Calculated properties

AlHg2CuTe4 (space group Pmn2_1), -3% [100] uniaxial strain, lateral dimensions fixed / evGW@r2SCAN / computed minimum direct energy gap 0.654 eV / optical transition energy (median) 3.913 eV
Li8SnSiO8 (space group Amm2) / LDA / computed minimum direct energy gap 3.387 eV
Cd5Hg3S8 (space group P3m1) / MS1 / computed minimum direct energy gap 0.575 eV
AlAgMgTe3 (space group Cm) / evGW0@PBEsol / computed minimum direct energy gap 1.850 eV
CO2 (space group P6_322) / HSE06 / computed minimum direct energy gap 8.010 eV
BiInNa2Br6 (space group R3) / optB86b-vdW / computed minimum direct energy gap 2.088 eV
γ-PbCsI3 (space group Pnma), under biaxial strain of +0.75% in the (001) plane / r²SCAN / computed minimum direct energy gap 2.900 eV
Zn3Cd2STe4 (space group R3m), +4.5% shear, axes [1-100] and [11-20] / PBEsol (remark: doubtful: the gap is so narrow that the bands may be crossed or inverted) / computed minimum direct energy gap 0.070 eV